Relaxed structures from a DFT study of these cases:
- GaCl3 adsorbed on a full inhibitor layer of (dimethylamino)trimethylsilane (bound by SiMe3(NMe2) + H* → SiC3H9* + C2H7N; 2.8 per nm²) on amorphous SiO2 with 4.1 OH per nm²
- the reaction O-H* + GaCl3 → O-GaCl2* + HCl at a full inhibitor layer of (dimethylamino)trimethylsilane (bound by SiMe3(NMe2) + H* → SiC3H9* + C2H7N; 2.8 per nm²) on amorphous SiO2 with 4.1 OH per nm²
- the reaction O-[C3H9Si]* + GaCl3 → O-GaCl2* + [C3H9Si]Cl at a full inhibitor layer of (dimethylamino)trimethylsilane (bound by SiMe3(NMe2) + H* → SiC3H9* + C2H7N; 2.8 per nm²) on amorphous SiO2 with 4.1 OH per nm²
- GaCl3 adsorbed on a full inhibitor layer of (dimethylamino)trimethylsilane (bound by SiMe3(NMe2) + H* → SiC3H9* + C2H7N; 2.8 per nm²), less one molecule per cell, on amorphous SiO2 with 4.1 OH per nm²
- the reaction O-H* + GaCl3 → O-GaCl2* + HCl at a full inhibitor layer of (dimethylamino)trimethylsilane (bound by SiMe3(NMe2) + H* → SiC3H9* + C2H7N; 2.8 per nm²), less one molecule per cell, on amorphous SiO2 with 4.1 OH per nm²
- the reaction O-[C3H9Si]* + GaCl3 → O-GaCl2* + [C3H9Si]Cl at a full inhibitor layer of (dimethylamino)trimethylsilane (bound by SiMe3(NMe2) + H* → SiC3H9* + C2H7N; 2.8 per nm²), less one molecule per cell, on amorphous SiO2 with 4.1 OH per nm²

They can include metastable forms and reference structures, such as a clean host or a free molecule. Learned potentials proposed many of the starting structures, and made any amorphous part.

A slab (C12Cl3GaH44O60Si33), relaxed in r2SCAN+rVV10 with the first 34 atoms held:
153
Lattice="12.0481 0 0 -0.1842 12.0409 0 0 0 27.5" pbc="T T F"
H 6.495 8.504 6
H 1.397 2.37 6.221
H 5.891 4.253 6.189
H 11.44 11.547 6.235
O 0.269 11.591 6.618
O 0.771 2.226 6.933
O 8.161 3.645 7.092
H 10.633 4.226 7.212
Si 6.606 3.958 7.436
Si 6.571 8.685 7.449
Si 0.771 0.764 7.654
O 7.192 10.182 7.743
H 2.94 4.14 7.884
Si 9.444 3.98 8.027
O 5.941 2.668 8.148
O 7.549 7.546 8.092
O 5.076 8.57 8.086
O 2.237 0.405 8.21
O 6.488 5.182 8.481
O 9.145 0.083 8.704
O 11.695 0.874 8.784
O 9.067 5.368 8.81
O 3.884 10.753 8.875
O 9.703 2.679 8.951
Si 7.654 6.183 8.968
Si 7.948 10.878 9
Si 3.326 0.06 9.347
Si 10.2 1.178 9.301
Si 4.285 9.267 9.312
O 8.806 9.659 9.647
O 2.968 8.441 9.835
O 6.863 11.426 10.101
O 5.329 9.28 10.562
O 2.308 11.819 10.685
Si 3.003 4.3 9.329
O 3.012 5.896 9.457
O 4.471 1.162 9.663
Si 5.355 2.52 9.657
O 4.37 3.744 9.988
O 1.791 3.603 10.151
O 7.308 6.459 10.518
Si 2.85 7.019 10.575
O 6.544 2.648 10.759
O 10.338 1.102 10.91
Si 9.219 9.495 11.212
O 1.412 6.777 11.287
O 10.687 10.067 11.492
O 11.747 3.261 11.585
O 4.145 7.026 11.571
Si 1.315 3.32 11.678
O 9.028 7.977 11.709
Si 7.114 11.478 11.715
O 9.044 3.179 11.771
Si 10.454 2.363 11.939
Si 7.697 7.083 11.945
Si 4.981 8.39 11.909
Si 7.595 2.467 11.973
Si 2.018 0.301 12.133
O 7.889 0.882 12.07
O 8.202 10.373 12.096
O 1.994 1.932 12.212
O 0.338 11.841 12.411
O 6.421 7.956 12.526
O 1.743 4.576 12.643
Si 1.192 6.114 12.764
Si 11.391 10.649 12.829
O 5.912 11.208 12.772
O 4.004 9.234 12.874
O 8.018 5.963 13.048
O 2.808 11.629 13.22
O 10.691 1.851 13.444
O 7.042 2.869 13.444
O 11.746 6.071 13.39
O 0.182 9.374 13.363
O 1.946 7.217 13.705
Si 3.365 10.279 13.931
O 10.331 11.307 13.891
Si 1.128 8.491 14.347
Si 5.92 11.318 14.409
Si 10.191 0.757 14.523
Si 8.35 6.143 14.639
H 6.593 7.491 14.682
O 6.068 0.834 14.807
O 8.632 1.128 14.807
Si 7.236 1.947 14.781
H 4.127 3.043 14.813
H 4.822 4.671 14.817
O 9.74 6.969 14.791
O 2.25 9.542 14.835
Si 11.28 6.508 14.911
O 4.532 10.702 14.954
H 1.884 0.677 15.059
O 7.12 10.52 15.133
O 7.118 6.981 15.31
C 4.385 3.893 15.45
O 8.639 4.769 15.394
O 0.106 7.813 15.396
H 1.469 2.275 15.665
H 7.954 4.171 15.743
O 10.919 0.888 15.94
H 3.455 4.29 15.865
C 1.664 1.243 15.966
O 11.56 5.327 15.951
H 11.825 10.219 16.014
O 6.987 2.871 16.084
H 9.751 9.451 16.126
H 2.567 1.226 16.578
Si 7.519 10.3 16.729
Si 0.209 0.488 16.843
Si 5.552 3.409 16.814
H 8.751 8.185 16.82
C 9.01 9.239 16.897
C 0.159 10.68 16.923
Cl 3.282 7.391 17.031
H 6.06 8.373 17.15
H 1.193 10.363 17.058
H 5.182 9.982 17.221
H 8.805 0.395 17.328
H 4.713 1.116 17.309
H 6.416 5.681 17.276
H 7.057 0.534 17.512
H 10.111 3.177 17.498
H 1.435 3.48 17.503
C 6.048 9.393 17.541
Si 11.622 5.147 17.606
C 7.721 11.903 17.639
H 2.019 5.125 17.777
H 11.629 10.275 17.755
C 4.87 2.039 17.872
C 6.043 4.846 17.873
H 9.473 9.416 17.87
C 1.232 4.412 18.03
H 9.255 4.641 17.971
C 10.182 4.08 18.108
H 0.245 7.481 18.109
H 10.54 7.3 18.203
H 3.904 2.345 18.285
H 5.179 5.204 18.436
C 11.491 6.813 18.429
C 12.017 1.104 18.579
H 6.812 4.561 18.595
Ga 4.075 8.575 18.625
H 6.266 9.451 18.611
H 5.528 1.819 18.715
H 11.992 2.186 18.677
H 7.812 11.687 18.708
H 11.085 0.705 18.99
H 1.306 4.214 19.104
Cl 3.117 10.429 19.1
H 0.787 0.725 19.198
H 10.248 3.784 19.158
H 11.555 6.699 19.514
Cl 4.864 7.505 20.292

A slab (C12Cl3GaH44O60Si33), relaxed in r2SCAN+rVV10 with the first 34 atoms held:
153
Lattice="12.0481 0 0 -0.1842 12.0409 0 0 0 27.5" pbc="T T F"
H 6.495 8.504 6
H 1.397 2.37 6.221
H 5.891 4.253 6.189
H 11.44 11.547 6.235
O 0.269 11.591 6.618
O 0.771 2.226 6.933
O 8.161 3.645 7.092
H 10.633 4.226 7.212
Si 6.606 3.958 7.436
Si 6.571 8.685 7.449
Si 0.771 0.764 7.654
O 7.192 10.182 7.743
H 2.94 4.14 7.884
Si 9.444 3.98 8.027
O 5.941 2.668 8.148
O 7.549 7.546 8.092
O 5.076 8.57 8.086
O 2.237 0.405 8.21
O 6.488 5.182 8.481
O 9.145 0.083 8.704
O 11.695 0.874 8.784
O 9.067 5.368 8.81
O 3.884 10.753 8.875
O 9.703 2.679 8.951
Si 7.654 6.183 8.968
Si 7.948 10.878 9
Si 3.326 0.06 9.347
Si 10.2 1.178 9.301
Si 4.285 9.267 9.312
O 8.806 9.659 9.647
O 2.968 8.441 9.835
O 6.863 11.426 10.101
O 5.329 9.28 10.562
O 2.308 11.819 10.685
Si 3.004 4.299 9.329
O 3.013 5.896 9.456
O 4.471 1.162 9.663
Si 5.355 2.52 9.657
O 4.37 3.744 9.988
O 1.791 3.603 10.151
O 7.306 6.46 10.517
Si 2.85 7.019 10.574
O 6.544 2.647 10.758
O 10.337 1.102 10.91
Si 9.218 9.495 11.212
O 1.412 6.774 11.285
O 10.687 10.065 11.494
O 11.746 3.261 11.584
O 4.145 7.026 11.571
Si 1.315 3.32 11.678
O 9.027 7.977 11.708
Si 7.114 11.479 11.715
O 9.044 3.179 11.772
Si 10.454 2.363 11.939
Si 7.695 7.083 11.944
Si 4.981 8.39 11.909
Si 7.595 2.468 11.974
Si 2.016 0.299 12.133
O 7.889 0.883 12.071
O 8.202 10.374 12.096
O 1.993 1.931 12.212
O 0.336 11.839 12.41
O 6.421 7.957 12.526
O 1.742 4.575 12.644
Si 1.192 6.113 12.762
Si 11.389 10.648 12.832
O 5.91 11.209 12.771
O 4.004 9.235 12.872
O 8.015 5.963 13.046
O 2.804 11.627 13.222
O 10.692 1.852 13.445
O 7.04 2.871 13.444
O 11.745 6.07 13.387
O 0.178 9.374 13.371
O 1.946 7.217 13.704
Si 3.364 10.277 13.931
O 10.327 11.308 13.891
Si 1.128 8.488 14.35
Si 5.919 11.321 14.408
Si 10.19 0.759 14.524
Si 8.351 6.14 14.636
H 6.592 7.488 14.693
O 6.066 0.836 14.805
O 8.631 1.134 14.809
Si 7.233 1.951 14.781
H 4.111 3.061 14.832
H 4.8 4.692 14.849
O 9.739 6.968 14.787
O 2.251 9.538 14.836
Si 11.278 6.504 14.909
H 1.878 0.719 15.035
O 4.531 10.703 14.953
O 7.12 10.525 15.132
O 7.12 6.973 15.314
O 8.642 4.764 15.387
O 0.108 7.804 15.398
C 4.372 3.905 15.476
H 1.448 2.303 15.669
H 7.954 4.171 15.741
O 10.918 0.886 15.941
H 3.444 4.295 15.904
O 11.55 5.316 15.944
C 1.66 1.269 15.952
H 11.851 10.228 15.993
O 6.98 2.875 16.083
H 9.767 9.495 16.129
H 2.569 1.254 16.555
Si 7.524 10.312 16.728
Si 0.219 0.493 16.834
Si 5.551 3.412 16.826
H 8.77 8.204 16.781
C 9.021 9.257 16.887
C 0.179 10.686 16.906
Cl 3.285 7.404 17.047
H 1.214 10.373 17.045
H 6.072 8.379 17.165
H 5.191 9.986 17.214
H 8.8 0.415 17.317
H 4.699 1.121 17.319
H 6.437 5.675 17.293
H 10.145 3.099 17.439
H 7.052 0.54 17.51
H 1.462 3.523 17.505
C 6.056 9.402 17.545
Si 11.587 5.117 17.598
C 7.722 11.917 17.634
H 11.646 10.276 17.734
H 1.98 5.184 17.808
C 4.873 2.04 17.883
H 9.236 4.526 17.929
C 6.056 4.843 17.888
H 9.472 9.412 17.869
C 1.216 4.44 18.041
C 10.179 3.993 18.065
H 0.097 7.478 18.117
H 10.402 7.206 18.22
H 3.916 2.351 18.312
C 11.378 6.767 18.435
H 5.197 5.209 18.454
C -0.006 1.096 18.576
H 6.823 4.548 18.608
Ga 4.088 8.595 18.632
H 6.27 9.475 18.615
H 5.541 1.81 18.716
H 0.015 2.176 18.691
H 7.822 11.705 18.703
H 11.095 0.73 18.981
H 10.245 3.68 19.11
H 1.282 4.231 19.113
Cl 3.124 10.449 19.097
H 0.795 0.673 19.189
H 11.453 6.647 19.519
Cl 4.871 7.525 20.301

A slab (C12H44O60Si33), relaxed in r2SCAN+rVV10 with the first 34 atoms held:
149
Lattice="12.0481 0 0 -0.1842 12.0409 0 0 0 27.5" pbc="T T F"
H 6.495 8.504 6
H 1.397 2.37 6.221
H 5.891 4.253 6.189
H 11.44 11.547 6.235
O 0.269 11.591 6.618
O 0.771 2.226 6.933
O 8.161 3.645 7.092
H 10.633 4.226 7.212
Si 6.606 3.958 7.436
Si 6.571 8.685 7.449
Si 0.771 0.764 7.654
O 7.192 10.182 7.743
H 2.94 4.14 7.884
Si 9.444 3.98 8.027
O 5.941 2.668 8.148
O 7.549 7.546 8.092
O 5.076 8.57 8.086
O 2.237 0.405 8.21
O 6.488 5.182 8.481
O 9.145 0.083 8.704
O 11.695 0.874 8.784
O 9.067 5.368 8.81
O 3.884 10.753 8.875
O 9.703 2.679 8.951
Si 7.654 6.183 8.968
Si 7.948 10.878 9
Si 3.326 0.06 9.347
Si 10.2 1.178 9.301
Si 4.285 9.267 9.312
O 8.806 9.659 9.647
O 2.968 8.441 9.835
O 6.863 11.426 10.101
O 5.329 9.28 10.562
O 2.308 11.819 10.685
Si 3.007 4.298 9.329
O 3.021 5.895 9.456
O 4.472 1.162 9.663
Si 5.357 2.518 9.658
O 4.372 3.742 9.99
O 1.793 3.605 10.154
O 7.299 6.459 10.515
Si 2.855 7.019 10.572
O 6.546 2.645 10.76
O 10.334 1.096 10.909
Si 9.212 9.49 11.213
O 1.414 6.773 11.278
O 10.684 10.048 11.501
O 11.748 3.25 11.585
O 4.145 7.029 11.575
Si 1.316 3.315 11.678
O 9.022 7.972 11.705
Si 7.11 11.478 11.718
O 9.049 3.176 11.773
Si 10.454 2.354 11.941
Si 7.689 7.08 11.942
Si 4.981 8.394 11.912
Si 7.599 2.466 11.974
Si 2.002 0.297 12.127
O 7.891 0.881 12.073
O 8.199 10.372 12.097
O 2 1.929 12.215
O 0.307 11.865 12.375
O 6.422 7.961 12.524
O 1.731 4.572 12.648
Si 1.185 6.112 12.751
Si 11.393 10.657 12.822
O 5.906 11.216 12.774
O 4.003 9.237 12.878
O 8.008 5.956 13.04
O 2.749 11.6 13.232
O 10.69 1.844 13.448
O 7.053 2.875 13.446
O 11.731 6.092 13.36
O 0.234 9.411 13.35
O 1.942 7.204 13.703
Si 3.359 10.272 13.942
O 10.34 11.3 13.898
Si 1.139 8.491 14.334
Si 5.915 11.326 14.417
Si 10.19 0.749 14.528
Si 8.339 6.149 14.628
H 6.659 7.596 14.746
O 6.065 0.848 14.804
O 8.636 1.132 14.817
Si 7.241 1.949 14.781
H 4.155 3.092 14.774
H 4.869 4.71 14.787
O 9.721 6.995 14.759
Si 11.258 6.535 14.876
O 2.283 9.492 14.872
H 1.9 0.773 15.022
O 4.511 10.738 14.952
O 7.102 10.525 15.141
O 7.102 6.955 15.313
C 4.412 3.939 15.414
O 8.65 4.785 15.394
O 0.093 7.831 15.372
H 1.391 2.358 15.596
H 7.969 4.175 15.731
H 3.479 4.345 15.813
O 10.925 0.88 15.944
C 1.652 1.346 15.918
O 11.536 5.352 15.916
O 6.994 2.886 16.08
H -0.059 10.233 16.096
H 9.715 9.574 16.175
H 2.559 1.401 16.522
Si 0.24 0.556 16.832
Si 5.56 3.441 16.79
H 8.771 8.216 16.776
Si 7.417 10.271 16.773
C 8.969 9.277 16.915
H 5.723 8.472 16.983
C 0.246 10.756 17.001
H 1.28 10.479 17.216
H 4.689 1.164 17.28
H 6.457 5.703 17.276
H 8.778 0.349 17.358
H 1.538 3.671 17.438
H 7.032 0.553 17.504
H 10.185 3.149 17.469
C 5.963 9.385 17.531
Si 11.603 5.192 17.569
H 5.071 10.014 17.553
H 1.992 5.359 17.685
C 7.669 11.894 17.656
C 4.852 2.083 17.847
H 11.666 10.378 17.81
H 9.278 4.579 17.948
C 6.045 4.877 17.859
H 9.402 9.423 17.907
C 1.274 4.585 17.97
C 10.225 4.052 18.081
H 0.088 7.562 18.103
H 10.398 7.278 18.154
H 3.89 2.405 18.257
H 5.166 5.254 18.39
C 11.369 6.844 18.397
C 0.033 1.223 18.555
H 0.086 2.306 18.629
H 6.78 4.575 18.609
H 6.202 9.1 18.56
H 5.509 1.855 18.689
H 7.727 11.692 18.73
H 11.124 0.901 18.975
H 1.394 4.402 19.041
H 10.306 3.757 19.13
H 0.825 0.804 19.183
H 11.413 6.721 19.483

A slab (C12Cl3GaH44O60Si33), relaxed in r2SCAN+rVV10 with the first 34 atoms held:
153
Lattice="12.0481 0 0 -0.1842 12.0409 0 0 0 27.5" pbc="T T F"
H 6.495 8.504 6
H 1.397 2.37 6.221
H 5.891 4.253 6.189
H 11.44 11.547 6.235
O 0.269 11.591 6.618
O 0.771 2.226 6.933
O 8.161 3.645 7.092
H 10.633 4.226 7.212
Si 6.606 3.958 7.436
Si 6.571 8.685 7.449
Si 0.771 0.764 7.654
O 7.192 10.182 7.743
H 2.94 4.14 7.884
Si 9.444 3.98 8.027
O 5.941 2.668 8.148
O 7.549 7.546 8.092
O 5.076 8.57 8.086
O 2.237 0.405 8.21
O 6.488 5.182 8.481
O 9.145 0.083 8.704
O 11.695 0.874 8.784
O 9.067 5.368 8.81
O 3.884 10.753 8.875
O 9.703 2.679 8.951
Si 7.654 6.183 8.968
Si 7.948 10.878 9
Si 3.326 0.06 9.347
Si 10.2 1.178 9.301
Si 4.285 9.267 9.312
O 8.806 9.659 9.647
O 2.968 8.441 9.835
O 6.863 11.426 10.101
O 5.329 9.28 10.562
O 2.308 11.819 10.685
Si 3.022 4.312 9.33
O 3.044 5.904 9.483
O 4.473 1.16 9.662
Si 5.362 2.512 9.666
O 4.38 3.74 9.991
O 1.795 3.637 10.147
O 7.269 6.493 10.49
Si 2.852 7.033 10.591
O 6.526 2.613 10.808
O 10.325 1.081 10.905
Si 9.192 9.466 11.211
O 1.392 6.802 11.27
O 11.719 3.261 11.516
O 10.663 10.037 11.46
O 4.11 7.061 11.624
O 9.046 3.161 11.742
Si 1.282 3.339 11.654
O 9.017 7.949 11.722
Si 7.111 11.466 11.726
Si 10.454 2.35 11.915
Si 7.667 7.068 11.931
Si 4.975 8.416 11.938
Si 7.618 2.43 11.988
Si 1.97 0.333 12.1
O 7.936 0.853 12.087
O 8.178 10.339 12.102
O 1.974 1.963 12.196
O 0.257 11.926 12.267
O 6.42 7.95 12.519
O 1.618 4.596 12.65
Si 1.097 6.138 12.725
Si 11.413 10.677 12.731
O 3.987 9.328 12.842
O 5.93 11.264 12.822
O 8.01 5.831 12.894
O 0.336 9.47 13.195
O 2.655 11.63 13.239
O 11.609 6.163 13.28
O 10.743 1.848 13.417
O 7.181 2.799 13.514
O 1.839 7.189 13.734
Si 3.32 10.321 13.933
O 10.393 11.275 13.865
Cl 4.442 3.949 14.079
Si 1.09 8.54 14.276
Si 8.464 5.608 14.428
Si 10.382 0.729 14.523
Si 5.923 11.313 14.47
O 9.246 4.188 14.625
Si 7.457 1.909 14.85
Si 11.15 6.609 14.798
O 9.54 6.782 14.814
O 2.251 9.498 14.863
O 4.443 10.874 14.929
O 6.296 0.803 14.965
O 8.856 1.112 14.974
H 10.098 4.232 15.081
H 6.001 6.971 15.194
O -0.122 7.982 15.213
O 6.986 10.357 15.208
H 2.163 0.499 15.331
O 7.121 5.675 15.325
Cl 4.812 7.519 15.323
Ga 5.81 4.442 15.634
O 11.333 0.841 15.81
H 2.105 3.803 15.842
O 11.542 5.471 15.875
O 7.149 2.972 16.107
H 11.203 9.976 16.223
H 2.4 6.789 16.288
C 2.063 0.337 16.404
H 0.692 2.925 16.431
H 8.966 8.412 16.603
C 1.438 3.675 16.7
H 2.46 11.491 16.662
H 7.442 7.548 16.786
Si 7.131 10.029 16.845
Si 0.294 0.13 16.939
H 2.526 1.193 16.895
H 10.209 3.102 17.1
Si 0.611 5.274 17.116
C 8.002 8.42 17.113
C 11.67 10.381 17.12
H 9.15 11.441 17.088
C 1.813 6.684 17.201
H 0.5 9.768 17.337
H 9.638 1.471 17.433
H 1.314 7.63 17.418
H 4.772 9.37 17.366
H 7.868 0.277 17.538
H 2.041 3.293 17.525
Cl 4.756 4.609 17.504
H 8.773 5.449 17.526
H 5.03 11.1 17.605
C 8.19 11.357 17.596
C 9.536 2.508 17.72
Si 7.819 3.171 17.711
C 5.486 10.113 17.719
H 10.964 10.249 17.943
H 2.525 6.485 18.005
C 8.032 4.96 18.161
H 7.133 5.567 18.187
H 8.189 8.311 18.186
H 5.939 1.677 18.342
C 0.113 0.903 18.628
H 0.234 1.985 18.637
C 11.732 5.249 18.732
H 8.381 11.146 18.653
H 9.88 2.597 18.754
H 11.058 4.402 18.839
H 11.146 6.165 18.847
H 5.656 9.949 18.788
C 6.698 2.248 18.88
H 11.215 0.65 19.109
H 0.916 0.477 19.24
H 8.448 4.936 19.176
H 7.27 1.551 19.496
H 6.175 2.943 19.536
H 0.402 5.214 19.557

A slab (C12Cl2GaH43O60Si33), relaxed in r2SCAN+rVV10 with the first 34 atoms held:
151
Lattice="12.0481 0 0 -0.1842 12.0409 0 0 0 27.5" pbc="T T F"
H 6.495 8.504 6
H 1.397 2.37 6.221
H 5.891 4.253 6.189
H 11.44 11.547 6.235
O 0.269 11.591 6.618
O 0.771 2.226 6.933
O 8.161 3.645 7.092
H 10.633 4.226 7.212
Si 6.606 3.958 7.436
Si 6.571 8.685 7.449
Si 0.771 0.764 7.654
O 7.192 10.182 7.743
H 2.94 4.14 7.884
Si 9.444 3.98 8.027
O 5.941 2.668 8.148
O 7.549 7.546 8.092
O 5.076 8.57 8.086
O 2.237 0.405 8.21
O 6.488 5.182 8.481
O 9.145 0.083 8.704
O 11.695 0.874 8.784
O 9.067 5.368 8.81
O 3.884 10.753 8.875
O 9.703 2.679 8.951
Si 7.654 6.183 8.968
Si 7.948 10.878 9
Si 3.326 0.06 9.347
Si 10.2 1.178 9.301
Si 4.285 9.267 9.312
O 8.806 9.659 9.647
O 2.968 8.441 9.835
O 6.863 11.426 10.101
O 5.329 9.28 10.562
O 2.308 11.819 10.685
Si 3.019 4.309 9.325
O 3.061 5.903 9.459
O 4.474 1.157 9.661
Si 5.357 2.513 9.662
O 4.372 3.735 9.991
O 1.787 3.641 10.141
O 7.297 6.461 10.513
Si 2.868 7.024 10.573
O 6.522 2.626 10.797
O 10.318 1.088 10.905
Si 9.183 9.457 11.216
O 1.414 6.789 11.25
O 11.711 3.28 11.515
O 10.659 10.011 11.481
Si 1.276 3.339 11.649
O 4.125 7.052 11.607
O 9.032 3.16 11.744
O 9.002 7.946 11.739
Si 7.101 11.465 11.722
Si 10.448 2.361 11.912
Si 4.976 8.411 11.932
Si 7.599 2.443 11.987
Si 7.665 7.049 11.965
Si 1.948 0.324 12.093
O 7.894 0.861 12.097
O 8.182 10.353 12.102
O 1.948 1.952 12.187
O 0.246 11.89 12.256
O 6.412 7.948 12.521
O 1.653 4.587 12.642
Si 1.143 6.134 12.709
Si 11.406 10.652 12.754
O 5.898 11.224 12.785
O 3.994 9.289 12.879
O 7.974 5.863 13
O 11.657 6.188 13.241
O 0.312 9.439 13.24
O 2.63 11.617 13.234
O 10.763 1.838 13.4
O 7.125 2.829 13.502
O 1.891 7.184 13.719
Si 3.295 10.314 13.926
O 10.405 11.275 13.889
Si 1.11 8.508 14.291
Cl 4.526 4.266 14.396
Si 5.888 11.275 14.431
Si 10.348 0.741 14.505
O 9.342 4.142 14.505
Si 8.559 5.58 14.49
Si 7.402 1.891 14.798
Si 11.248 6.548 14.794
O 9.654 6.744 14.84
H 5.697 7.39 14.835
O 6.266 0.762 14.887
O 8.804 1.103 14.872
O 2.253 9.486 14.871
O 4.401 10.891 14.924
H 10.159 4.114 15.019
O 6.889 10.275 15.191
O -0.036 7.913 15.275
H 2 0.251 15.538
H 4.336 8.314 15.496
O 7.397 5.622 15.579
C 5.315 7.893 15.72
O 11.228 0.926 15.835
O 11.699 5.337 15.753
H 2.327 3.82 15.867
Ga 6.011 4.553 15.902
O 7.08 2.815 16.158
H 0.982 2.766 16.302
H 8.805 8.339 16.326
H 11.107 9.919 16.312
Si 6.468 9.177 16.404
H 5.156 7.148 16.501
C 1.832 0.081 16.602
H 2.383 6.721 16.605
C 1.621 3.573 16.664
H 2.083 11.154 16.855
Si 0.021 0.134 17.041
H 2.388 0.852 17.137
Si 0.613 5.061 17.095
C 8.046 8.486 17.091
H 7.771 11.895 17.057
C 11.143 10.487 17.241
H 5.02 0.892 17.323
C 1.71 6.522 17.443
H 9.261 0.971 17.457
H 2.204 3.209 17.512
H 4.632 10.493 17.478
H 7.851 7.515 17.553
H 10.119 10.574 17.609
C 8.254 0.658 17.728
H 1.143 7.429 17.657
Si 7.099 2.108 17.763
Cl 5.137 4.941 17.838
C 5.554 10.013 17.805
H 8.45 9.15 17.857
H 11.707 9.896 17.968
C 5.375 1.535 18.13
H 4.672 2.355 18.259
H 10.798 3.946 18.277
H 2.34 6.298 18.308
H 6.16 10.744 18.34
H 8.114 4.294 18.36
C 11.469 4.778 18.497
H 5.282 9.232 18.523
C 11.881 1.067 18.644
H 0.217 2.084 18.574
H 8.291 0.258 18.747
H 10.853 5.667 18.658
C 7.814 3.395 18.903
H 5.379 0.939 19.047
H 10.853 1.11 19.006
H 0.425 0.548 19.403
H 8.702 2.996 19.399
H -0.066 4.553 19.435
H 7.101 3.704 19.666

A slab (C12H44O60Si33), relaxed in r2SCAN+rVV10 with the first 34 atoms held:
149
Lattice="12.0481 0 0 -0.1842 12.0409 0 0 0 27.5" pbc="T T F"
H 6.495 8.504 6
H 1.397 2.37 6.221
H 5.891 4.253 6.189
H 11.44 11.547 6.235
O 0.269 11.591 6.618
O 0.771 2.226 6.933
O 8.161 3.645 7.092
H 10.633 4.226 7.212
Si 6.606 3.958 7.436
Si 6.571 8.685 7.449
Si 0.771 0.764 7.654
O 7.192 10.182 7.743
H 2.94 4.14 7.884
Si 9.444 3.98 8.027
O 5.941 2.668 8.148
O 7.549 7.546 8.092
O 5.076 8.57 8.086
O 2.237 0.405 8.21
O 6.488 5.182 8.481
O 9.145 0.083 8.704
O 11.695 0.874 8.784
O 9.067 5.368 8.81
O 3.884 10.753 8.875
O 9.703 2.679 8.951
Si 7.654 6.183 8.968
Si 7.948 10.878 9
Si 3.326 0.06 9.347
Si 10.2 1.178 9.301
Si 4.285 9.267 9.312
O 8.806 9.659 9.647
O 2.968 8.441 9.835
O 6.863 11.426 10.101
O 5.329 9.28 10.562
O 2.308 11.819 10.685
Si 3.001 4.306 9.332
O 3.002 5.9 9.478
O 4.471 1.164 9.664
Si 5.356 2.521 9.659
O 4.367 3.745 9.987
O 1.784 3.618 10.157
O 7.316 6.462 10.52
Si 2.844 7.028 10.592
O 6.542 2.656 10.765
O 10.339 1.102 10.908
Si 9.225 9.492 11.203
O 1.41 6.789 11.322
O 10.709 10.048 11.423
O 11.751 3.26 11.605
O 4.137 7.04 11.591
Si 1.32 3.332 11.686
O 9.034 7.98 11.716
Si 7.121 11.476 11.715
O 9.053 3.177 11.777
Si 10.459 2.354 11.944
Si 4.985 8.401 11.918
Si 7.601 2.466 11.974
Si 7.704 7.082 11.952
Si 2.016 0.323 12.124
O 7.896 0.883 12.057
O 8.221 10.38 12.089
O 2.022 1.954 12.212
O 0.312 11.908 12.341
O 6.423 7.949 12.531
O 1.742 4.584 12.661
Si 11.426 10.661 12.734
Si 1.196 6.119 12.797
O 5.923 11.207 12.775
O 4.001 9.262 12.868
O 8.051 5.955 13.041
O 0.33 9.436 13.2
O 2.762 11.649 13.244
O 10.698 1.82 13.442
O 7.062 2.855 13.455
O 11.764 6.068 13.467
O 1.945 7.224 13.745
O 10.336 11.248 13.798
Si 3.371 10.309 13.933
Si 1.149 8.558 14.284
Si 5.938 11.306 14.419
Si 10.198 0.677 14.472
Si 8.402 6.043 14.634
O 6.085 0.827 14.811
O 8.651 1.07 14.782
Si 7.271 1.915 14.778
H 4.274 3.124 14.798
O 9.741 6.938 14.833
H 6.632 7.367 14.835
H 4.912 4.772 14.905
O 2.277 9.551 14.858
Si 11.306 6.609 14.958
O 4.528 10.734 14.953
O 7.122 10.488 15.126
H 1.782 1.458 15.263
O 8.788 4.64 15.299
O 0.027 8.021 15.306
O 7.137 6.75 15.376
C 4.494 3.945 15.486
H 8.123 4.069 15.724
O 10.949 0.703 15.87
H 0.964 2.879 15.92
H 3.542 4.274 15.908
O 7.065 2.836 16.097
H 9.812 9.764 16.067
C 1.402 1.913 16.184
O 11.751 5.623 16.153
H 2.637 6.3 16.259
H 9.063 8.316 16.729
Si 7.487 10.231 16.745
H 0.101 10.353 16.689
H 2.264 2.085 16.83
Si 5.653 3.404 16.835
C 9.136 9.396 16.841
Si 0.143 0.774 16.949
H 1.711 11.031 16.896
H 5.991 8.259 17.01
H 2.199 7.808 17.057
C 2.215 6.722 17.173
C 0.675 11.111 17.227
H 8.644 0.407 17.33
H 4.604 1.181 17.269
H 6.599 5.629 17.38
H 6.888 0.426 17.51
C 6.122 9.22 17.51
H 5.169 9.754 17.481
Si 0.515 6.041 17.561
C 7.597 11.859 17.644
H 9.589 9.61 17.813
C 4.881 2.055 17.863
C 6.191 4.789 17.944
H 11.494 8.24 17.949
H 2.906 6.493 17.989
H 1.227 3.719 18.124
H 3.972 2.448 18.328
H 0.641 10.845 18.287
H 10.787 2.238 18.37
C 11.41 1.358 18.534
H 5.339 5.159 18.522
C 11.572 7.304 18.501
C 0.683 4.524 18.616
H 6.36 9.014 18.558
H 5.541 1.734 18.67
H 6.947 4.443 18.654
H 10.56 6.948 18.712
H 7.698 11.66 18.716
H 10.765 0.561 18.915
H 11.757 4.14 18.917
H 0.096 1.592 19.307
H 1.228 4.79 19.526
H 0.008 7.517 19.458
